First-principles data

## TiN (100), bare, inhibitor layer of octylphosphonic acid (bound by OctPO3H2 → PC8H18O3* + ½ H2), 1.78 nm² supercell, coverage of 0.6 molecules/nm²
r2SCAN+rVV10 results
remark: its electronic state is in doubt
mean interatomic distance of the O-Ti bonds to the surface: 2.08 Å
mean charge of a molecule's largest adsorbed fragment from Bader analysis: -0.83 e
difference in cell dipole moment, inhibited minus uninhibited surface (positive if its positive end points outward): 0.02 e Å